When SrCa2As2P in Amm2 is calculated with HISS+SOC, the calculated band gap is 0.87 eV. When monoclinic SrCaMgSe3 in C2/c is calculated with HSE06, the calculated band gap is 3.17 eV.